According to r²SCAN, Zn2InGa6 in C2/m has a reflectivity for light of wavelength 450 nm of 85 %, a reflectivity for light of wavelength 550 nm of 85 %, a reflectivity for light of wavelength 633 nm of 85 % and a reflectivity for light of wavelength 650 nm of 85 %.